Simulation summary

Formula, Space group, Method, Formation enthalpy [eV atom⁻¹]
Be1 Cl5 K3, No. 140, r2SCAN+rVV10, -2.15
Cl1 Ra1 Se1, No. 71, r2SCAN+rVV10, -2.23
Ga5 Ir3 La2, No. 72, DFT-r2SCAN, -0.83
HfTiSi4, Amm2, DFT-r2SCAN, -0.55
As1 Cs5 P4 Se12, No. 84, r2SCAN+rVV10, -0.77
Sr3AlSn3, C2/m, DFT-r2SCAN, -0.65
Al3 Au6 In1, No. 11, DFT-r2SCAN, -0.28
Ti2VNi9, P4/mmm, DFT-r2SCAN, -0.34
La1 Si10, No. 194, DFT-r2SCAN, 0.09
Cu7 Fe1 La6 O20 Sr2, No. 6, r2SCAN+U, -2.39
Mg3 Pt2 Zn4, No. 164, DFT-r2SCAN, -0.45
Bi3 La2 Mg1 Rh4, No. 115, DFT-r2SCAN, -0.62
B2 Ni1 O4, No. 122, r2SCAN+U, -2.23
C4H12AgNS5, No. 9, r2SCAN+rVV10, -0.13
Na4PtO4, C2/m, DFT-r2SCAN, -1.31
Cu1 Ni2 Sc4 Zn1, No. 166, DFT-r2SCAN, -0.39